| Formula | Symmetry | Case | Functional | Cleavage energy Ecl [J m⁻²] |
|---|---|---|---|---|
| antimony sulfide | P3̄m1 | sheet, layer number N = 1 | LDA | 0.28 |